Computed values

Fe5Si2Ge (I4/mmm) by LDA => net magnetization 0.45 μB per atom
Sc2FeC2 (C2/m) by PBEsol => net magnetization 0.10 μB per atom